gaseous GaMe2(OSiMe3), name: dimethyl(trimethylsiloxo)gallium by binary-encounter-Bethe (BEB) theory on G0W0 levels//ωB97X-D3(BJ) (remark: not checked against measurements) -> electron energy at which the ionization cross section peaks 74 eV
SiCl3 on Ni-terminated δ-Ni2Si(100) (b < a < c setting) with 15.3 Si nm⁻² preadsorbed, lateral cell area: 1.05 nm² by rev-vdW-DF2 (remark: this method missed its lab check on clean surfaces) -> ΔE_form with HCl, SiH4 and H2 gases as the energy reference -3.23 eV, ΔΔE_ads vs. clean surface (positive = weaker binding) 0.73 eV
reaction of adsorbed H2 with adsorbed Cl to give adsorbed HCl and adsorbed H on Rh(211) pre-covered with 5.6 Cl atoms per nm², lateral cell area: 1.07 nm² by harmonic transition-state theory on optB88-vdW//rev-vdW-DF2 (remark: the same calculation in rev-vdW-DF2 missed its lab check on clean surfaces' barriers) -> base-10 logarithm of the per-site forward rate constant in s⁻¹ at 200 °C and unit coverages 4.7, base-10 logarithm of the per-site forward rate constant in s⁻¹ at 300 °C and unit coverages 6.1, base-10 logarithm of the per-site forward rate constant in s⁻¹ at 400 °C and unit coverages 7.1, log10 of the reverse rate coefficient in s⁻¹ per surface site at 300 °C, for unit coverages of the reacting species 6.3
anatase TiO2 (space group I4_1/amd), Bi_Ti, q = -1 by r²SCAN (remark: such values missed their lab check) -> O 1s binding-energy shift from the defect-free crystal in the initial-state approximation (average of 4 atoms 2.2 Å from the defect center) -0.15 eV, O 1s binding-energy shift from the defect-free crystal in the initial-state approximation (average of 2 atoms 2.3 Å from the defect center) -0.28 eV, initial-state ΔBE(O 1s) vs. defect-free crystal (single atom at r = 3.9 Å from defect center) -0.05 eV, O 1s binding-energy shift from the defect-free crystal in the initial-state approximation (average of 2 atoms 4.4 Å from the defect center) -0.30 eV